Computed values

Q: What does transition-state theory on r2SCAN+rVV10 give for the reaction RuO4 → RuO4* (between the inhibitors) at a full inhibitor layer of 1-hexyne (bound by BuCCH → C6H9* + ½ H2; 5.6 per nm²) on bare TiN(100) (1.78 nm² cell, gas at 10 Pa) (remark: not checked against measurements; from a constrained structure, not a true saddle; its electronic state is in doubt; other bonds change too; the adsorbed precursor is ionized, so this holds only at about one per cell; the inhibitors move aside, over an unknown barrier; the top may be a constrained point on the way into the layer; with estimated vibrations)?
A: The log10 of the net turnover frequency in s⁻¹ at 150 °C, neglecting competing reactions is 4.3, the log10 of the net turnover frequency in s⁻¹ at 250 °C, neglecting competing reactions is 4.2 and the log10 of the net turnover frequency in s⁻¹ at 350 °C, neglecting competing reactions is 4.2.

Task: estimate the r2SCAN+rVV10 result for the reaction Hf(MeCp)2Me2 → Hf(MeCp)Me2* + MeCp* (Hf(MeCp)2Me2 = dimethylbis(methylcyclopentadienyl)hafnium) at a full inhibitor layer of butanethiol (bound by BuSH → C4H9S* + ½ H2; 6.1 per nm²) on clean W(110) (simulation cell cross-section 1.48 nm²) (remark: not checked against measurements; a structure isn't fully relaxed; a surface atom is drawn up, over an unknown barrier; its electronic state is in doubt; the inhibitors move aside, over an unknown barrier; the top may be a constrained point on the way into the layer).
Answer: ETS − E(separated reactants) 9.79 eV

Task: estimate the transition-state theory on HSE06-D3(BJ)//r2SCAN+rVV10 result for the reaction RuCpEt(CO)2 → Ru(C5H5)Et(CO)* + CO (RuCpEt(CO)2 = dicarbonyl(cyclopentadienyl)(ethyl)ruthenium) on wurtzite CoO(0001) with 5.7 bridging OH per nm² (a model of cobalt's native oxide) (1.40 nm² cell, gas at 10 Pa) (remark: r2SCAN+rVV10 missed its lab check on sticking probabilities; a higher saddle may lie on the way; other bonds change too; with estimated vibrations).
Answer: log10 of the net turnover frequency in s⁻¹ at 150 °C, neglecting competing reactions -18.7, log10 of the net turnover frequency in s⁻¹ at 250 °C, neglecting competing reactions -15.5, log10 of the net turnover frequency in s⁻¹ at 350 °C, neglecting competing reactions -13.3 and log10 of the net turnover frequency in s⁻¹ at 450 °C, neglecting competing reactions -11.7

Task: estimate the HSE06-D3(BJ)//r2SCAN+rVV10 result for the reaction O-H* + Mo(PhEt)2 → O-Mo(PhEt)(PhEt·H)* (Mo(PhEt)2 = bis(ethylbenzene)molybdenum) on amorphous HfO2 with 6.7 OH per nm² (1.19 nm² cell) (remark: not checked against measurements; one patch of a glass that a learned potential made).
Answer: reaction energy to the adsorbed products, relative to the separated reactants -0.98 eV

Q: What does r2SCAN+rVV10 give for the reaction Ir(MeCp)(chd) → C12H14Ir* + H* (by C-H scission; Ir(MeCp)(chd) = (1,3-cyclohexadiene)(methylcyclopentadienyl)iridium) on clean Ru(0001) (simulation cell cross-section 1.01 nm²) (remark: crowded by its periodic images)?
A: The Bader net atomic charge of the reacting C at the saddle point is -0.28 e and the Bader net atomic charge of the reacting H at the saddle point is -0.04 e.

Q: What does rev-vdW-DF2//r2SCAN+rVV10 give for HfCl4 adsorbed on a full inhibitor layer of CF3C2H4SH (bound by CF3C2H4SH → C3H4SF3* + ½ H2; 6.1 per nm²), less one molecule per cell, on clean Cu(111) (simulation cell cross-section 1.48 nm²) (remark: not checked against measurements; the reference layer relaxed to a lower form)?
A: The adsorption energy for molecular (undissociated) adsorption, negative if favourable is -0.35 eV.

Q: What does transition-state theory on rev-vdW-DF2//r2SCAN+rVV10 give for the reaction O-[C3H9Si]* + Ir(MeCp)(chd) → O-Ir(chd)* + [C3H9Si]MeCp (Ir(MeCp)(chd) = (1,3-cyclohexadiene)(methylcyclopentadienyl)iridium) at a full inhibitor layer of (dimethylamino)trimethylsilane (bound by SiMe3(NMe2) + H* → SiC3H9* + C2H7N; 0.7 per nm²) on SiOCH model surface of methylated a-SiO2 (2.8 Si-CH3/nm², 1.4 OH/nm²) (surface cell area 1.45 nm², p = 10 Pa) (remark: not checked against measurements; a higher saddle may lie on the way; one patch of a glass that a learned potential made; the slab may have a lower form; with estimated vibrations)?
A: The log10 of the net turnover frequency in s⁻¹ at 150 °C, neglecting competing reactions is -33.7, the log10 of the net turnover frequency in s⁻¹ at 250 °C, neglecting competing reactions is -27.5 and the log10 of the net turnover frequency in s⁻¹ at 350 °C, neglecting competing reactions is -23.3.

Task: estimate the ωB97M-V//r2SCAN+rVV10 result for HfCl4 adsorbed on a full inhibitor layer of aniline (bound by aniline → C6H6N* + H*; 2.7 per nm²) on bare a-Al2O3 (simulation cell cross-section 1.11 nm²) (remark: not checked against measurements; one patch of a glass that a learned potential made).
Answer: adsorption energy for molecular (undissociated) adsorption, negative if favourable -1.50 eV

Task: estimate the transition-state theory on rev-vdW-DF2//r2SCAN+rVV10 result for the reaction N-H* + HfCl4 → N-HfCl3* + HCl at a full inhibitor layer of pinacolborane (bound by HBpin + H* → BC6H12O2* + H2; 1.7 per nm²) on a-Si3N4 slab terminated by NH2 (4.3 nm⁻²) and NH (4.3 nm⁻²) (surface cell area 1.16 nm², p = 10 Pa) (remark: not checked against measurements; an unconfirmed saddle; its edge-sharing tetrahedra may be unusually reactive; one patch of a glass that a learned potential made; the slab has a lower form; with estimated vibrations).
Answer: activation energy for reaction out of the adsorbed state from the Arrhenius equation at 250 °C 1.16 eV, log10 of the surface reaction rate constant relative to the adsorbed state, k in s⁻¹, T = 250 °C 2.0, log10(k_rev/s⁻¹) at 250 °C 10.0 and lg of the reactive collision probability at the surface at 250 °C -3.6

Task: estimate the transition-state theory on rev-vdW-DF2//r2SCAN+rVV10 result for the reaction [C2H5O]* + HfCl4 → Cl* + [C2H5O]HfCl3 at a full inhibitor layer of ethanol (bound by EtOH + OH* → C2H5O* + H2O; 3.4 per nm²) on amorphous MoO3, OH coverage 4.1 nm⁻² (native MoOx model) (surface cell area 1.46 nm², p = 10 Pa) (remark: not checked against measurements; one patch of a glass that a learned potential made; with estimated vibrations).
Answer: Arrhenius activation energy for desorption of the gaseous product at 250 °C 0.79 eV and log10 of the desorption rate constant of the gaseous product in s⁻¹ at 250 °C 12.0